Calculated properties

- Hf2TiS6 [P-31m, No. 162]: r2SCAN, of the electrons alone, at long wavelengths n_max − n_min 0.969, refractive index n 3.080
- ThSe [P4/nmm]: r²SCAN electrical resistivity at 300 K 21 μΩ-cm